r2SCAN predicts that AgPd(CO3)2 [P-1] has an n-type DOS effective mass of 10 m0, an electron effective density of states (Nc) at room temperature of 8.3e+20 per cm³, a splitting between the lowest CB and the next like-spin CB of 0.02 eV, a mh of 4.3 m0, a density-of-states mass md* for holes of 6.5 m0 and a Nv at room temperature of 4.2e+20 per cm³. r²SCAN+rVV10 gives SbS₂₄I₃ [R3m] an n-type DOS effective mass of 5.0 m0, an electron effective density of states (Nc) at room temperature of 2.8e+20 per cm³, a ΔE to next CB of 0.00 eV, a mh of 2.9 m0, a density-of-states mass md* for holes of 6.8 m0 and a Nv at room temperature of 4.5e+20 per cm³. r2SCAN gives V₂BeO₆ [C2/c] an n-type DOS effective mass of 4.5 m0, an electron effective density of states (Nc) at room temperature of 2.4e+20 per cm³, a ΔE to next CB of 0.00 eV, a mh of 5.1 m0, a density-of-states mass md* for holes of 7.8 m0 and a Nv at room temperature of 5.5e+20 per cm³. r²SCAN+rVV10 predicts that C₆H₅N₅ [P-1] has an n-type DOS effective mass of 7.3 m0, an electron effective density of states (Nc) at room temperature of 5e+20 per cm³, a ΔE to next CB of 0.02 eV, a mh of 16 m0, a density-of-states mass md* for holes of 14 m0 and a Nv at room temperature of 1.3e+21 per cm³.